DFT results

Within ωB97M-V/SMD//B3LYP-D4 with no outer waters, the [Zr(C6H4NO2)(OH)(H2O)5]2+ cation in aqueous media (dodecahedral, singlet, ligand bound by 1 carboxyl O and 1 ring N; ligand, in any protonation state: picolinate) is found to have a HOMO energy of -10.157 eV, a LUMO energy (may be a diffuse state) of -0.133 eV, a continuum solvation energy of -973.2 kJ/mol and a dipole moment (about the center of mass) of 25.11 D.

Within rev-vdW-DF2//r²SCAN+rVV10, Ti(NMe2)4 adsorbed on bare rutile TiO2(110) (coverage 0.87 per nm², reacted: split into TiC6H18N3 (on O and Ti) and C2H6N (on Ti), 1 Ti-N bond opened) (remark: not checked against measurements; depends on the slab's thickness; other products may be lower) is found to have a reactive adsorption energy from the gas (negative if exothermic) of -2.86 eV.

Within PBEsol on HSE06 geometries, an As dangling bond (backed by two Ga and one As) (charge -1; 0.7 Å into the GaAs from the interface; nearest its centre are As at 0.0 Å, As at 2.5 Å and Ga at 2.5 Å) in a stack of Al2O3/GaAs(001) stack (As-terminated substrate) (remark: atoms' shifts narrowly missed their lab check; one small model of the interface) is found to have an initial-state O 1s binding-energy shift caused by the defect (mean over 2 atoms 3.6 Å from the defect's centre) of -0.49 eV, an initial-state As 3d binding-energy shift caused by the defect (one atom 3.8 Å from the defect's centre) of -0.20 eV, an initial-state As 3d binding-energy shift caused by the defect (one atom 3.9 Å from the defect's centre) of -0.20 eV, an initial-state Ga 2p binding-energy shift caused by the defect (mean over 2 atoms 3.9 Å from the defect's centre) of -0.21 eV, an initial-state As 3d binding-energy shift caused by the defect (one atom 4.0 Å from the defect's centre) of -0.22 eV and an initial-state O 1s binding-energy shift caused by the defect (mean over 2 atoms 4.0 Å from the defect's centre) of -0.22 eV.

Within r2SCAN, a substitutional Cu impurity at the Ga site (CuGa) in cubic gallium antimonide (global-minimum configuration found for each charge state) (remark: not checked against measurements) is found to have a lowest principal value of the elastic dipole (positive if it expands the crystal) (charge -1, Fermi level at the valence band top) of -7.3 eV, a middle principal value of the elastic dipole (positive if it expands the crystal) (charge -1, Fermi level at the valence band top) of -1.0 eV and a highest principal value of the elastic dipole (positive if it expands the crystal) (charge -1, Fermi level at the valence band top) of -1.0 eV.

Within RPBE on r²SCAN geometries, one impact of a neutral 50 eV Ar atom on bare Cu(111) (incident along the normal, aimed at a point 0.1 Å from the highest Cu atom, on a line that passes 0.10 Å from Cu at the top and 1.36 Å from Cu 2.1 Å below the top, slab at 0 K) (remark: not checked against measurements; a longer run might end differently; one trajectory, not a mean; too near zero to tell its sign) is found to have a lasting energy change (of the relaxed slab and whatever left it, at rest, over the untouched slab and the free projectile) of -0.11 eV.

The reaction CH3* + H* → CH4(g) (recombinative desorption) at two bonded surface atoms (Al-CH3 and Sb-H) on otherwise clean AlSb(110) (1.61 nm² cell) was studied in rev-vdW-DF2//r²SCAN+rVV10 (remark: not checked against measurements), where its reaction energy (to the separated products) equals -0.18 eV, its reaction energy (to the adsorbed products, before desorption) equals -0.33 eV and its desorption energy of the gaseous product equals 0.15 eV.

the aqueous cleavage of the Si-O bond of SiF-O at a bridgehead of the cage Si(OSiH2O)3SiH (a cluster model of SiO2) by HF with H3O⁺ (3 further explicit waters, etchant at 1 mol/L, its parts already together, associative path) was studied in B3LYP-D4/C-PCM (remark: this method missed its lab check), where its Gibbs energy rise at 25 °C (between the two points that set ωB97M-V's barrier) equals 72.7 kJ/mol.

Within HSE06-D3(BJ)//r²SCAN+rVV10, the etch step (*Ge)GeHF2 + H2O(g) → *GeH + GeHF2(OH)(g) (H2O breaking the last Ge-Ge back bond) on hydrogen-terminated germanium (111) with one Ge-H bond per top-layer atom (computational cell spanning 1.25 nm² in the surface plane) (remark: its k-points omit Γ, so the gap may be too wide) is found to have a calculated gap of the thin slab with its surface states (before the step) of 1.82 eV, a highest occupied level of the slab (before the step, relative to vacuum) of -5.27 eV, a lowest unoccupied level of the slab (before the step, relative to vacuum) of -3.45 eV, a calculated gap of the thin slab with its surface states (at the transition state) of 1.79 eV, a calculated gap of the thin slab with its surface states (after the step, with any gaseous product gone) of 1.82 eV and a highest occupied level of the slab (after the step, with any gaseous product gone, relative to vacuum) of -4.87 eV.